1. LaPtI, Te substituting for I in a sheet, 1 in 8: r2SCAN meta-GGA computed widest DOS gap near the Fermi level E_F 0.876 eV, computed energy gap between occupied and unoccupied states 0.043 eV
2. BaPPd (P2_13), neutral vacancy on the Ba sublattice (V_{Ba}), 24-atom cell, chemical potentials of the pure elements: PET-OMAD-S (machine-learned potential) ΔE_f 2.86 eV
3. KO2Tl (R-3m): r2SCAN meta-GGA a-axis length 3.449 Å, unit-cell parameter c 18.30 Å [experimental value: a = 3.43, c = 18.3 Å (α-NaFeO2 type)]
4. MoNi5 (P-62m): r2SCAN+SOC near-Fermi-level density of states (DOS, window half-width ≈ 0.4 eV) 1.092 states/eV per atom
5. Cl5CsKNi (Imm2): SevenNet-l3i5+D3(BJ) (machine-learned potential) V/N 29.9 Å3/atom
6. HgPd5Se (P4/mmm), I atom occupying a Se lattice site (I_{Se}), substitution level 1/4: HSE06 hybrid DFT (remark: doubtful: it includes the strain energy of another functional's geometry) substitutional energy 1.30 eV
7. Se4Sn3 (R-3m), two-dimensional crystal, 1L: DFT (PBEsol) (remark: doubtful) near-Fermi-level density of states (DOS, window half-width ≈ 0.2 eV) 0.476 states/eV per atom
8. CaGa4O7 (C2/c), C substituting for O (site 1 of 4), 1 in 14: DFT (PBEsol) net magnetic moment of the simulation cell (spin only) 2 μ_B, highest spin moment of any atom 1.012 μ_B